Relaxed structures from a DFT study of these cases:
- C on O's site with added H near the interface of amorphous HfO2 on amorphous InGaZnO4
- C on O's site near the interface of amorphous HfO2 on amorphous InGaZnO4

They can include metastable forms and reference structures, such as a clean host or a free molecule. Learned potentials proposed many of the starting structures, and made any amorphous part.

A periodic cell (CGa20HHf40In20O159Zn20, charge +2, net moment 1 μB), relaxed in r2SCAN:
261
Lattice="11 0 0 0 11 0 0 0 26.3517" pbc="T T T"
O 7.878 1.077 0.049
O 6.051 8.447 0.092
In 1.704 9.366 0.186
O 4.391 5.742 0.45
O 5.178 0.108 0.47
Ga 0.871 4.392 0.654
O 3.413 8.32 0.672
Zn 5.231 2.043 0.924
In 9.553 2.194 0.852
O 10.391 5.677 0.871
O 0.172 8.033 1.106
O 7.655 9.809 1.53
O 7.197 5.546 1.617
Zn 6.977 7.621 1.616
In 4.787 9.619 1.834
O 0.74 10.334 1.841
In 1.885 1.071 1.907
O 0.736 2.865 1.924
O 1.828 5.417 1.926
In 9.703 9.609 1.869
Zn 7.264 0.647 2.024
O 3.661 2.186 2.14
Ga 8.997 5.585 2.184
In 3.614 6.664 2.175
O 6.556 2.483 2.351
Ga 0.62 6.798 2.428
O 8.777 7.517 2.368
O 9.207 3.738 2.54
Zn 6.084 4.308 2.585
O 9.222 0.965 2.688
Zn 2.927 3.839 2.731
O 5.33 7.803 2.8
O 3.185 10.488 2.921
O 1.956 7.835 3.134
O 4.497 4.911 3.4
O 5.873 10.916 3.367
Ga 1.541 9.616 3.55
Zn 4.307 1.056 3.649
O 10.441 5.973 3.638
Zn 8.117 2.547 3.733
In 0.063 3.874 3.707
O 10.367 9.371 3.979
O 1.2 0.665 4.086
O 1.967 3.971 4.428
In 9.112 7.642 4.521
In 10.197 0.483 4.643
O 7.589 6.013 4.613
In 5.751 7.175 4.757
Ga 6.853 10.375 4.796
O 3.657 6.76 4.976
O 7.257 8.641 4.99
O 9.996 2.792 5.13
O 6.896 3.096 5.16
O 8.22 0.552 5.313
O 3.759 1.826 5.362
In 3.601 4.71 5.442
O 1.963 9.372 5.461
Ga 7.192 4.731 5.845
In 2.185 0.522 5.956
Zn 5.454 2.119 6.106
Ga 2.964 7.954 6.132
O 5.934 0.048 6.283
H 1.587 2.898 6.413
O 5.542 5.373 6.401
O 9.837 7.65 6.523
O 0.18 0.159 6.642
Ga 9.911 3.452 6.818
O 4.752 8.337 6.756
Zn 0.38 8.861 6.797
Ga 7.698 0.877 7.104
O 8.569 4.812 7.249
C 1.654 3.373 7.401
O 2.716 4.298 7.377
Ga 4.91 10.04 7.437
O 0.445 4.191 7.532
O 1.807 7.47 7.454
O 3.179 10.667 7.658
O 6.441 2.146 7.784
O 9.124 2.131 7.823
Ga 9.03 6.634 7.791
Zn 5.488 6.775 7.758
O 8.515 10.515 8.055
Zn 1.507 5.794 8.287
O 7.368 7.169 8.507
In 10.357 0.417 8.555
O 0.532 9.5 8.795
O 5.792 10.34 8.98
Zn 1.911 2.287 9.077
In 7.707 3.359 9.052
O 10.289 6.605 9.246
Ga 2.341 9.964 9.179
O 4.525 6.272 9.317
In 7.546 9.165 9.265
Zn 5.443 1.293 9.417
O 3.922 2.652 9.511
Ga 4.199 4.447 9.867
O 3.586 8.872 9.991
O 1.975 0.479 10.118
O 2.304 5.418 10.113
Ga 10.882 8.307 10.07
O 6.157 4.44 10.215
O 7.05 1.897 10.402
O 9.988 0.946 10.5
O 9.107 3.894 10.513
Ga 3.106 7.131 10.58
O 9.249 8.97 10.599
Ga 9.675 5.62 10.749
In 6.332 6.538 10.714
O 1.382 2.725 10.952
O 6.426 8.651 10.982
O 1.359 7.889 11.082
O 4.903 0.537 11.202
Ga 4.87 9.71 11.155
In 8.198 0.545 11.421
In 3.295 1.76 11.49
Zn 0.592 0.574 11.574
O 8.252 6.402 11.584
Ga 1.68 4.382 11.66
O 3.651 4.012 11.83
Zn 6.647 3.228 11.86
O 10.998 5.167 11.925
O 4.482 6.729 11.868
In 9.79 3.15 12.422
In 8.679 8.4 12.605
O 0.21 9.895 12.55
O 7.898 2.095 12.936
O 4.306 9.368 12.881
Ga 4.411 5.267 12.95
Ga 1.067 8.295 12.989
O 7.867 10.382 13.047
O 10.809 1.557 13.202
O 6.134 4.529 13.19
O 2.632 0.984 13.289
O 2.054 6.671 13.432
O 10.432 7.434 13.417
O 1.379 3.914 13.558
Zn 7.795 5.712 13.745
O 7.26 7.536 13.784
Zn 5.649 8.403 13.764
O 9.438 4.531 13.974
Zn 10.353 10.713 14.009
Hf 0.271 5.671 14.145
Zn 3.292 10.32 14.181
Hf 1.463 2.113 14.477
Hf 7.383 0.901 14.663
O 1.869 8.85 14.714
O 4.23 5.485 14.756
O 5.627 2.218 15.094
Hf 3.033 7.168 15.293
Hf 5.654 4.192 15.433
O 8.97 10.848 15.353
O 0.654 0.303 15.514
O 4.768 8.21 15.487
O 7.365 5.098 15.642
O 8.415 2.309 15.733
O 6.04 10.775 15.728
O 1.665 5.672 15.816
O 2.892 2.605 15.857
O 0.091 2.799 15.892
O 10.21 5.955 15.904
O 3.248 10.748 16.065
Hf 9.197 4.224 16.202
Hf 4.507 1.201 16.556
Hf 9.981 1.155 16.558
Hf 1.296 9.714 16.713
O 7.556 7.788 16.901
Hf 6.008 9.065 16.988
O 2.413 7.846 17.143
O 10.805 8.222 17.093
O 5.394 4.333 17.364
Hf 0.602 6.384 17.438
Hf 1.766 3.315 17.499
O 10.889 4.296 17.675
O 10.357 10.56 17.775
O 5.885 1.506 18.014
O 8.318 4.583 17.973
O 5.172 7.48 18.054
Hf 9.019 8.661 18.11
Hf 6.782 6.081 18.16
O 9.311 1.923 18.302
O 3.47 2.256 18.272
O 7.552 10.062 18.271
O 2.137 10.233 18.384
O 2.12 5.118 18.545
O 4.91 10.051 18.492
O 1 1.903 18.624
Hf 3.536 8.504 19.021
Hf 5.224 3.226 19.161
O 8.143 7.151 19.247
Hf 9.815 3.719 19.309
O 10.599 6.15 19.314
Hf 9.844 0.377 19.644
Hf 6.295 0.254 19.675
Hf 2.592 0.81 19.687
O 5.869 5.271 19.74
O 1.679 7.752 19.689
O 10.006 9.052 19.903
O 6.852 2.505 20.161
O 4.58 1.28 20.367
Hf 1.39 5.751 20.359
O 8.673 4.744 20.569
O 3.009 9.917 20.613
O 8.146 0.053 20.672
O 0.604 0.17 20.65
O 0.424 4.022 20.699
O 4.264 7.608 20.681
O 9.753 2.135 20.756
O 4.159 3.84 20.786
Hf 9.27 6.657 20.939
Hf 0.826 9.102 21.029
O 2.295 2.013 21.347
O 5.996 9.963 21.424
Hf 4.672 5.732 21.579
Hf 7.473 3.582 21.728
O 0.168 7.048 21.739
O 7.925 7.857 21.838
Hf 0.418 2.244 21.869
O 2.543 5.924 21.981
Hf 4.123 2.344 22.313
O 6.511 5.255 22.297
Hf 4.199 9.236 22.253
Hf 7.908 9.809 22.32
O 10.079 9.598 22.523
O 2.1 8.687 22.598
O 4.032 0.236 22.829
O 6.149 2.426 22.869
O 8.961 5.705 22.873
O 5.098 7.429 23.101
O 8.695 2.945 23.208
O 4.161 4.305 23.205
Hf 1.545 6.964 23.439
O 0.634 0.837 23.451
O 0.418 3.423 23.501
Hf 7.239 6.789 23.548
O 8.508 0.185 23.936
O 7.263 8.826 24.07
O 3.254 2.13 24.279
Hf 9.714 4.426 24.293
Hf 10.378 10.46 24.331
O 3.943 9.29 24.514
O 6.114 0.336 24.573
Hf 7.309 2.018 24.553
O 0.093 6.045 24.586
O 2.958 6.36 24.706
Hf 4.119 0.263 24.853
O 5.877 5.873 24.868
O 0.599 8.664 24.85
Hf 1.216 2.087 24.999
Hf 4.033 4.38 25.167
O 8.458 6.417 25.273
Hf 4.574 7.453 25.316
O 8.266 3.624 25.582
O 5.588 3.084 25.687
Hf 10.149 7.328 25.823
Hf 7.264 10.046 25.766
O 10.784 0.84 25.902
O 10.753 3.391 25.888
O 9.289 9.301 25.862
O 2.284 3.715 25.999
O 2.378 0.417 26.116
Zn 6.973 4.949 26.148

A periodic cell (CGa20HHf40In20O159Zn20, charge +3), relaxed in r2SCAN:
261
Lattice="11 0 0 0 11 0 0 0 26.3517" pbc="T T T"
O 7.829 1.11 0.059
O 5.999 8.46 0.13
In 1.709 9.388 0.251
O 5.171 0.066 0.407
Ga 0.782 4.456 0.691
O 3.397 8.252 0.707
In 9.484 2.25 0.84
O 4.384 5.26 0.8
Zn 5.259 1.97 0.911
O 10.339 5.739 0.878
O 0.16 8.069 1.132
O 7.653 9.834 1.522
O 7.212 5.702 1.613
Zn 6.98 7.745 1.681
Zn 3.248 3.981 1.834
In 4.748 9.657 1.843
In 9.693 9.64 1.902
O 0.719 10.382 1.887
Zn 7.271 0.7 2.018
In 1.847 1.123 1.967
O 0.705 2.915 1.966
O 3.657 2.153 2.111
O 1.746 5.431 2.051
O 6.561 2.638 2.211
Zn 5.892 4.444 2.216
Ga 8.974 5.676 2.244
In 3.552 6.714 2.368
O 9.19 3.811 2.486
Ga 0.565 6.87 2.493
O 8.78 7.61 2.452
O 9.143 1.029 2.761
O 5.3 7.85 2.839
O 3.167 10.54 2.943
O 5.872 0.045 3.245
O 1.887 7.913 3.21
O 4.389 4.813 3.355
Zn 8.015 2.704 3.619
Ga 1.521 9.719 3.635
Zn 4.242 1.113 3.737
In 0.029 3.901 3.682
O 10.387 5.996 3.662
O 10.329 9.436 4.015
O 1.175 0.748 4.162
In 9.047 7.753 4.591
In 10.078 0.513 4.715
O 7.568 6.111 4.663
In 5.713 7.241 4.814
Ga 6.679 10.461 4.785
O 3.635 6.699 4.878
O 7.16 8.739 5.016
O 9.907 2.769 5.059
O 6.901 3.117 5.134
O 1.529 4.362 5.097
O 3.697 2.234 5.335
In 3.736 4.533 5.286
O 2.057 9.457 5.485
O 8.067 0.416 5.577
O 5.22 0.05 5.782
Ga 7.145 4.76 5.802
Zn 5.498 2.06 6.046
Ga 2.869 7.875 6.028
In 2.119 0.594 6.09
C 1.42 3.954 6.42
O 5.506 5.365 6.382
H 1.346 2.848 6.457
O 0.068 0.022 6.586
O 9.748 7.731 6.588
Ga 9.768 3.463 6.725
O 4.675 8.255 6.728
Zn 0.316 8.98 6.86
O 2.525 4.394 7.107
O 0.284 4.47 7.088
O 8.476 4.812 7.24
Ga 4.832 10.017 7.243
Ga 7.772 0.706 7.391
O 1.706 7.472 7.36
O 6.466 2.075 7.73
Zn 5.455 6.758 7.749
Ga 9.049 6.579 7.791
O 3.213 10.731 7.799
O 9.135 2.188 7.851
Zn 1.483 5.808 8.252
O 6.279 10.446 8.269
O 7.381 7.125 8.503
O 8.849 10.655 8.451
In 10.674 0.755 8.643
O 0.593 9.512 8.848
Zn 1.91 2.134 9.018
In 7.706 3.318 9.046
Zn 5.445 1.253 9.244
O 10.318 6.549 9.239
In 7.699 9.125 9.189
O 3.868 2.607 9.349
O 4.542 6.166 9.287
Ga 2.376 9.911 9.266
Ga 4.271 4.355 9.835
O 3.687 8.74 9.866
O 2.288 5.386 10.037
Ga 10.935 8.276 10.05
O 6.208 4.403 10.158
O 7.005 1.85 10.396
O 9.1 3.877 10.481
Ga 3.142 7.049 10.525
O 2.086 0.101 10.589
In 6.395 6.523 10.646
O 9.296 8.861 10.623
O 9.976 1.112 10.722
O 4.893 0.351 10.849
Ga 9.713 5.573 10.77
O 6.42 8.669 10.779
O 1.495 2.624 10.892
O 1.422 7.876 11.088
Ga 4.832 9.57 11.149
In 8.151 0.483 11.417
In 3.344 1.603 11.445
Zn 0.516 0.344 11.64
Ga 1.762 4.291 11.567
O 8.277 6.359 11.575
O 3.749 3.974 11.716
O 4.542 6.711 11.816
Zn 6.746 3.204 11.86
O 0.065 5.02 11.871
In 9.907 2.963 12.293
In 8.874 8.433 12.681
O 0.002 9.706 12.653
O 7.982 2.048 12.935
Ga 4.464 5.228 12.886
O 4.413 9.342 12.889
Ga 1.096 8.199 13.005
O 6.187 4.51 13.139
O 7.898 10.355 13.089
O 0.031 1.491 13.248
O 2.973 1 13.387
O 2.111 6.612 13.442
O 10.507 7.238 13.361
O 1.585 3.874 13.475
Zn 7.905 5.663 13.615
Zn 5.785 8.355 13.697
O 7.399 7.521 13.764
O 9.535 4.41 13.901
Hf 0.343 5.515 14.103
Zn 3.401 10.248 14.241
Zn 10.539 10.726 14.157
Hf 1.665 2.111 14.436
Hf 7.563 0.898 14.714
O 4.271 5.452 14.692
O 1.912 8.824 14.697
O 5.815 2.228 15.108
Hf 3.037 7.08 15.279
Hf 5.71 4.199 15.403
O 4.779 8.146 15.372
O 7.421 5.114 15.532
O 9.158 10.895 15.452
O 0.871 0.298 15.574
O 8.62 2.323 15.756
O 3.085 2.644 15.834
O 0.327 2.833 15.845
O 1.73 5.553 15.848
O 10.28 5.945 15.833
O 6.205 10.784 15.764
O 3.517 10.644 16.128
Hf 9.196 4.264 16.162
Hf 4.613 1.246 16.527
Hf 10.223 1.234 16.655
Hf 1.31 9.66 16.764
Hf 5.83 9.054 16.858
O 7.5 8.037 16.956
O 2.391 7.809 17.122
O 10.794 8.213 17.124
O 5.465 4.344 17.347
Hf 1.837 3.377 17.413
Hf 0.596 6.356 17.42
O 10.887 4.288 17.642
O 10.498 10.571 17.846
O 8.314 4.676 17.929
O 5.071 7.415 17.971
O 5.881 1.487 18.05
Hf 9.046 8.762 18.147
Hf 6.745 6.134 18.207
O 9.361 1.988 18.317
O 3.49 2.315 18.275
O 1.052 1.856 18.4
O 2.262 10.213 18.365
O 2.107 5.154 18.555
O 5.102 9.937 18.593
O 7.954 10.396 18.592
Hf 3.541 8.493 19.042
Hf 5.22 3.243 19.147
O 8.115 7.218 19.233
Hf 9.804 3.825 19.306
O 10.596 6.12 19.313
Hf 9.641 0.434 19.649
Hf 2.547 0.851 19.633
O 1.677 7.779 19.719
Hf 6.303 0.273 19.773
O 5.853 5.311 19.754
O 9.986 8.893 19.999
O 6.848 2.545 20.149
O 4.554 1.307 20.368
Hf 1.381 5.767 20.375
O 0.496 0.195 20.594
O 8.629 4.839 20.551
O 2.971 9.958 20.631
O 0.433 4.017 20.687
O 4.264 7.629 20.698
O 9.681 2.228 20.757
O 4.13 3.872 20.762
O 8.093 0.201 20.945
Hf 9.272 6.762 20.922
Hf 0.8 9.136 21.051
O 2.244 2.018 21.312
O 5.964 9.967 21.473
Hf 4.659 5.739 21.582
Hf 7.506 3.595 21.716
O 0.177 7.034 21.775
Hf 0.366 2.236 21.858
O 7.887 7.871 21.888
O 2.544 5.936 22.011
Hf 4.158 9.29 22.244
Hf 4.087 2.374 22.273
O 6.485 5.25 22.333
Hf 7.871 9.833 22.421
O 2.078 8.694 22.622
O 10.051 9.587 22.588
O 3.982 0.297 22.829
O 6.125 2.454 22.826
O 8.941 5.71 22.871
O 5.05 7.444 23.121
O 8.68 2.936 23.224
O 4.15 4.33 23.192
O 0.604 0.855 23.472
O 0.395 3.431 23.5
Hf 7.213 6.785 23.538
Hf 1.564 6.962 23.467
O 8.491 0.155 24.023
O 7.17 8.804 24.128
O 3.192 2.211 24.275
Hf 9.702 4.442 24.269
Hf 10.377 10.463 24.374
O 6.099 0.331 24.519
Hf 7.245 2.043 24.541
O 3.923 9.361 24.501
O 0.091 6.061 24.596
Hf 4.1 0.354 24.845
O 2.98 6.372 24.836
O 0.615 8.685 24.901
Hf 1.173 2.115 25.014
O 5.777 5.888 24.984
Hf 4.052 4.346 25.146
Hf 4.566 7.585 25.243
O 8.444 6.461 25.25
O 5.517 2.946 25.589
O 8.224 3.663 25.571
Hf 10.153 7.363 25.83
Hf 7.233 10.072 25.777
O 10.747 0.887 25.939
O 10.728 3.438 25.898
O 9.271 9.299 25.875
O 2.356 0.434 26.116
O 2.273 3.737 26.119
Zn 7.114 5.121 26.137

A periodic cell (CGa20HHf40In20O159Zn20, charge +2, net moment 1 μB), relaxed in r2SCAN:
261
Lattice="11 0 0 0 11 0 0 0 26.3517" pbc="T T T"
O 7.825 1.104 0.048
O 6.002 8.45 0.124
In 1.708 9.385 0.252
O 5.167 0.059 0.4
Ga 0.776 4.453 0.69
O 3.398 8.249 0.701
In 9.475 2.248 0.843
O 4.379 5.258 0.783
Zn 5.26 1.964 0.912
O 10.331 5.735 0.874
O 0.158 8.067 1.123
O 7.649 9.833 1.514
O 7.208 5.7 1.616
Zn 6.98 7.747 1.689
Zn 3.252 3.98 1.829
In 4.747 9.656 1.846
In 9.691 9.647 1.905
O 0.717 10.383 1.874
Zn 7.273 0.697 2.021
In 1.844 1.123 1.978
O 0.708 2.917 1.962
O 1.746 5.434 2.036
O 3.659 2.15 2.105
O 6.579 2.636 2.19
Zn 5.905 4.438 2.248
Ga 8.969 5.675 2.253
In 3.552 6.712 2.381
O 8.787 7.613 2.443
O 9.19 3.806 2.483
Ga 0.563 6.869 2.486
O 9.15 1.017 2.745
O 5.3 7.851 2.837
O 3.162 10.538 2.936
O 5.87 0.044 3.241
O 1.883 7.916 3.195
O 4.379 4.806 3.346
Zn 8.022 2.7 3.628
Ga 1.511 9.717 3.636
Zn 4.238 1.105 3.743
In 0.031 3.898 3.684
O 10.391 5.993 3.656
O 10.339 9.438 4.007
O 1.172 0.749 4.15
O 7.573 6.106 4.627
In 9.053 7.751 4.594
In 10.082 0.511 4.723
In 5.717 7.248 4.822
Ga 6.68 10.468 4.787
O 3.629 6.703 4.864
O 9.898 2.765 5.049
O 7.17 8.746 5.001
O 6.869 3.132 5.104
O 1.536 4.355 5.092
O 3.683 2.223 5.333
In 3.743 4.538 5.292
O 2.062 9.459 5.477
O 8.067 0.433 5.569
O 5.215 0.05 5.776
Ga 7.15 4.768 5.79
Zn 5.489 2.064 6.048
Ga 2.872 7.877 6.029
In 2.132 0.594 6.082
C 1.422 3.954 6.42
O 5.512 5.389 6.364
H 1.349 2.848 6.463
O 0.085 0.03 6.583
O 9.761 7.741 6.583
Ga 9.762 3.473 6.715
O 4.675 8.262 6.721
Zn 0.321 8.988 6.875
O 2.523 4.401 7.107
O 0.285 4.472 7.077
O 8.478 4.825 7.222
Ga 4.837 10.023 7.248
Ga 7.779 0.722 7.394
O 1.709 7.474 7.36
O 6.466 2.089 7.721
O 9.134 2.2 7.845
Ga 9.057 6.593 7.796
Zn 5.472 6.769 7.753
O 3.216 10.739 7.8
Zn 1.468 5.813 8.26
O 6.283 10.463 8.273
O 8.868 10.666 8.438
O 7.385 7.134 8.515
In 10.68 0.784 8.646
O 0.606 9.52 8.858
Zn 1.903 2.143 9.034
In 7.7 3.354 9.035
Zn 5.451 1.264 9.246
O 10.346 6.548 9.239
In 7.712 9.141 9.199
O 4.528 6.174 9.277
Ga 2.386 9.924 9.274
O 3.862 2.608 9.356
Ga 4.261 4.362 9.835
O 3.704 8.752 9.863
O 2.29 5.377 10.043
Ga 10.953 8.276 10.056
O 6.196 4.417 10.178
O 7.011 1.875 10.384
O 9.108 3.885 10.479
Ga 3.155 7.052 10.514
O 2.112 0.085 10.628
In 6.409 6.536 10.637
O 9.315 8.859 10.635
O 9.965 1.121 10.747
Ga 9.724 5.578 10.771
O 6.437 8.683 10.808
O 4.923 0.367 10.871
O 1.498 2.615 10.923
O 1.443 7.875 11.097
Ga 4.84 9.581 11.151
In 8.119 0.466 11.399
In 3.359 1.605 11.456
Zn 0.515 0.349 11.634
Ga 1.765 4.291 11.575
O 8.29 6.359 11.592
O 3.75 3.972 11.726
O 4.549 6.715 11.82
Zn 6.738 3.204 11.855
O 0.071 5.024 11.885
In 9.894 2.946 12.279
In 8.871 8.428 12.68
O 0.032 9.714 12.662
O 7.97 2.042 12.935
Ga 4.473 5.229 12.883
O 4.408 9.342 12.891
Ga 1.106 8.203 13.008
O 7.935 10.364 13.116
O 6.189 4.502 13.157
O 0.031 1.495 13.264
O 2.988 1.004 13.405
O 10.515 7.247 13.377
O 1.595 3.882 13.488
O 2.111 6.615 13.46
Zn 7.907 5.662 13.606
Zn 5.776 8.334 13.675
O 7.399 7.521 13.78
O 9.534 4.405 13.908
Hf 0.339 5.514 14.101
Zn 3.401 10.245 14.244
Zn 10.533 10.727 14.155
Hf 1.667 2.114 14.43
Hf 7.578 0.891 14.71
O 4.268 5.444 14.694
O 1.917 8.822 14.717
O 5.823 2.225 15.111
Hf 3.037 7.069 15.287
Hf 5.714 4.196 15.395
O 4.778 8.133 15.366
O 7.419 5.12 15.543
O 9.169 10.894 15.471
O 0.879 0.293 15.585
O 8.636 2.322 15.756
O 3.09 2.638 15.84
O 10.281 5.945 15.838
O 6.217 10.786 15.769
O 0.341 2.832 15.853
O 1.731 5.54 15.863
O 3.547 10.628 16.136
Hf 9.193 4.265 16.157
Hf 4.619 1.246 16.522
Hf 10.235 1.235 16.661
Hf 5.814 9.057 16.845
Hf 1.304 9.65 16.762
O 7.489 8.044 16.957
O 2.386 7.801 17.132
O 10.788 8.21 17.127
O 5.463 4.341 17.345
Hf 1.839 3.377 17.409
Hf 0.593 6.353 17.422
O 10.884 4.284 17.645
O 8.311 4.672 17.931
O 10.495 10.568 17.856
O 5.061 7.411 17.968
O 5.877 1.485 18.053
Hf 9.038 8.763 18.144
Hf 6.737 6.132 18.197
O 9.359 1.985 18.322
O 3.487 2.316 18.281
O 1.051 1.852 18.396
O 2.261 10.21 18.361
O 2.105 5.151 18.562
O 5.102 9.929 18.598
O 7.952 10.397 18.6
Hf 3.535 8.49 19.038
Hf 5.218 3.244 19.144
O 8.111 7.214 19.226
Hf 9.797 3.824 19.304
O 10.591 6.116 19.314
Hf 2.542 0.85 19.628
Hf 9.633 0.433 19.65
O 5.847 5.314 19.749
O 1.67 7.777 19.722
Hf 6.297 0.269 19.773
O 9.978 8.885 20
O 6.846 2.546 20.146
O 4.551 1.303 20.369
Hf 1.375 5.765 20.377
O 8.624 4.838 20.55
O 0.49 0.193 20.593
O 2.966 9.956 20.631
O 0.428 4.014 20.688
O 4.256 7.626 20.697
O 9.674 2.228 20.761
O 4.128 3.871 20.761
O 8.085 0.203 20.949
Hf 9.267 6.76 20.918
Hf 0.793 9.135 21.051
O 2.24 2.017 21.309
O 5.959 9.961 21.472
Hf 4.655 5.737 21.582
Hf 7.505 3.591 21.716
O 0.17 7.032 21.776
Hf 0.362 2.235 21.857
O 7.88 7.867 21.884
O 2.539 5.935 22.012
Hf 4.153 9.286 22.243
Hf 4.083 2.372 22.272
O 6.481 5.245 22.328
Hf 7.867 9.829 22.419
O 2.072 8.692 22.621
O 10.048 9.582 22.583
O 3.977 0.292 22.826
O 6.12 2.45 22.82
O 8.935 5.705 22.869
O 5.046 7.438 23.118
O 8.675 2.932 23.226
O 4.146 4.328 23.19
O 0.6 0.851 23.466
O 0.387 3.428 23.499
Hf 7.207 6.78 23.537
Hf 1.556 6.962 23.469
O 8.488 0.15 24.016
O 7.167 8.799 24.122
O 3.185 2.207 24.267
Hf 9.693 4.441 24.273
Hf 10.373 10.458 24.373
O 6.096 0.324 24.51
Hf 7.238 2.039 24.54
O 3.924 9.356 24.497
O 0.084 6.058 24.594
Hf 4.096 0.351 24.843
O 2.973 6.37 24.83
O 0.612 8.68 24.896
Hf 1.167 2.109 25.014
O 5.774 5.884 24.977
Hf 4.046 4.341 25.148
O 8.439 6.453 25.246
Hf 4.561 7.579 25.248
O 5.505 2.932 25.58
O 8.211 3.663 25.569
Hf 10.146 7.36 25.83
Hf 7.227 10.067 25.774
O 10.738 0.882 25.93
O 10.719 3.432 25.898
O 9.265 9.294 25.866
O 2.351 0.432 26.105
O 2.263 3.734 26.107
Zn 7.103 5.122 26.144
